Simulation summary

* fluorinated (110)-oriented rutile SnO2 with a surface fluorine concentration of 9.3 atoms nm⁻², reaction Sn(CH3)2* + F* + CH4(g) → Sn(CH3)3* + HF(g) at a top Sn atom (originally bonded to 5 O and 1 F), lateral cell area of 1.29 nm²: ωB97M-V//r²SCAN+rVV10 (remark: not checked against measurements; a state may be metastable; sensitive to the slab's thickness) ΔE of ligand uptake 1.44 eV
* fluorinated (111)-oriented slab of bixbyite In2O3 with 3.4 × 10¹⁴ fluorine atoms per cm², reaction In(OiPr)* + F* + iPrOH(g) → In(OiPr)2* + HF(g) at a top In atom (originally bonded to 3 O and 3 F), lateral cell area of 1.78 nm²: r²SCAN+rVV10 (remark: not checked against measurements) ΔE of ligand uptake 0.00 eV
* chlorinated monoclinic HfO2(-111), with 9.2 Cl per nm², reaction Hf(NH2)* + Cl* + NH3(g) → Hf(NH2)2* + HCl(g) at a top Hf atom (originally bonded to 4 O and 3 Cl), 1.31 nm² cell: HSE06-D3(BJ)//r²SCAN+rVV10 (remark: not checked against measurements; a state may be metastable; includes the strain of a crowded layer; may include a rearrangement of the surface) ΔE of ligand uptake 0.15 eV
* LaCl3 (10-10) surface, reaction La(CF3COO)2* + Cl* + CF3COOH(g) → La(CF3COO)3* + HCl(g) at a top La atom (originally bonded to 8 Cl), lateral cell area of 1.96 nm²: RPBE//r²SCAN+rVV10 (remark: not checked against measurements) ΔE of ligand uptake 0.52 eV
* Fe(110) with an adatom, reaction Fe(hfac)* + Hhfac(g) → Fe(hfac)2* + 0.5 H2(g) at the added Fe atom (originally bonded to 4 Fe), 1.44 nm² cell: rev-vdW-DF2//r²SCAN+rVV10 (remark: not checked against measurements; crowded by its periodic images) ΔE of ligand uptake -3.05 eV
* HfF4(100) with one added HfF4 unit, reaction Hf(HCOO)3* + F* + HCOOH(g) → Hf(HCOO)4* + HF(g) at the added Hf atom (originally bonded to 6 F), 1.52 nm² cell: HSE06-D3(BJ)//r²SCAN+rVV10 (remark: not checked against measurements) ΔE of ligand uptake 0.36 eV
* SnF4 (001) surface, reaction Sn(tfac)2* + F* + Htfac(g) → Sn(tfac)3* + HF(g) (tfac = trifluoroacetylacetonate) at a top Sn atom (originally bonded to 6 F), lateral cell area of 1.65 nm²: ωB97M-V//r²SCAN+rVV10 (remark: not checked against measurements; a state may be metastable; crowded by its periodic images) ΔE of ligand uptake 0.52 eV
* YF3(010) with one added YF3 unit, reaction YCl2* + F* + HCl(g) → YCl3* + HF(g) at the added Y atom (originally bonded to 6 F), lateral cell area of 1.66 nm²: r²SCAN+rVV10 (remark: not checked against measurements; a state may be metastable) ΔE of ligand uptake 0.26 eV
* SrF2 (111) surface, reaction Sr* + F* + SiBr4(g) → SrBr* + SiFBr3(g) at a top Sr atom (originally bonded to 7 F), lateral cell area of 1.29 nm²: rev-vdW-DF2//r²SCAN+rVV10 (remark: not checked against measurements) ΔE of ligand uptake -0.67 eV
* bare CuO(111) surface, reaction Cu* + Hacnac(g) → Cu(acnac)* + H* (on O) (acnac = 4-iminopent-2-en-2-olate) at a top Cu atom (originally bonded to 3 O), lateral cell area of 1.39 nm²: RPBE//r²SCAN+rVV10 (remark: not checked against measurements; its electronic state is in doubt; r2SCAN+rVV10 distorts this crystal's cell) ΔE of ligand uptake 0.05 eV
* CdF2 (111) surface, reaction CdCl* + F* + HCl(g) → CdCl2* + HF(g) at a top Cd atom (originally bonded to 7 F), lateral cell area of 1.50 nm²: r²SCAN+rVV10 (remark: not checked against measurements) ΔE of ligand uptake -0.71 eV
* LaF3 (0001) surface, reaction La(tfac)* + F* + Htfac(g) → La(tfac)2* + HF(g) (tfac = trifluoroacetylacetonate) at a top La atom (originally bonded to 9 F), lateral cell area of 1.33 nm²: HSE06-D3(BJ)//r²SCAN+rVV10 (remark: not checked against measurements; a state may be metastable) ΔE of ligand uptake -0.09 eV